DFT results

r2SCAN+rVV10 gives the (001) surface plane of Zr2In in C2/m (6.9 Å slab) a surface energy per unit area of 1.7 J m⁻².
r2SCAN+SOC predicts that the (100) surface plane of Zr5NbC5 in C2/m (9.8 Å slab) (remark: doubtful: it includes the strain energy of another functional's geometry) has a surface energy per unit area of 3.6 J m⁻².
DFT-PBEsol gives the (001) surface of CoTi2Se4 in C2/m (10.7 Å film) a surface energy per unit area of 1.3 J m⁻².
HISS gives the (11-20) surface of CdHg2Zn2Se5 in R3m (8.4 Å film) (remark: doubtful: it includes the strain energy of another functional's geometry) a surface energy per unit area of 0.3 J m⁻².
LDA (VWN) predicts that the (100) surface of AuAl8 in I4/mmm (8.5 Å film) (remark: doubtful: it includes the strain energy of another functional's geometry) has a surface energy per unit area of 1.2 J m⁻².
DFT-r2SCAN predicts that the (110) surface plane of Mg3Pd2In in P4/mmm (4.4 Å slab) has a surface energy per unit area of 1.0 J m⁻².
r2SCAN-L predicts that the (0001) surface plane of Pd3Zn2Al2 in R-3m (13.6 Å slab) (remark: doubtful: it includes the strain energy of another functional's geometry) has a surface energy per unit area of 1.1 J m⁻².
DFT-r2SCAN gives the (11-20) surface plane of potassium hexafluorobromate in R-3m (3.8 Å slab) a surface energy per unit area of 0.1 J m⁻².
SevenNet-l3i5 (machine-learned potential) gives the (11-20) surface plane of CoPd2Ni4 in R3m (5.1 Å slab) a surface energy per unit area of 1.8 J m⁻².
PBEsol+SOC gives the (100) surface plane of MgInAl in P4/nmm (10.8 Å slab) (remark: doubtful: it includes the strain energy of another functional's geometry) a surface energy per unit area of 0.7 J m⁻².
DFT-r2SCAN gives the (110) surface of Hf4NbC2N3 in I4mm (4.5 Å film) a surface energy per unit area of 1.8 J m⁻².
DFT-r2SCAN predicts that the (100) surface plane of Ag2Al2SSe3 in C2 (10.8 Å slab) has a surface energy per unit area of 0.8 J m⁻².
PET-OMat-S (machine-learned potential) predicts that the (100) surface of MgAg2GeS4 in I-4 (11.3 Å film) has a surface energy per unit area of 0.5 J m⁻².
MS-B86bl predicts that the (10-10) surface plane of hafnium nitride in P63/mmc (10.8 Å slab) (remark: doubtful: it includes the strain energy of another functional's geometry) has a surface energy per unit area of 2.1 J m⁻².
PET-MAD-S 1.6 (machine-learned potential) predicts that the (11-20) surface plane of Mg2BiN in R-3m (6.6 Å slab) has a surface energy per unit area of 1.1 J m⁻².
DFT-HSE06 gives the (001) surface plane of AgCu3 in Imma (14.8 Å slab) (remark: doubtful: it includes the strain energy of another functional's geometry) a surface energy per unit area of 0.9 J m⁻².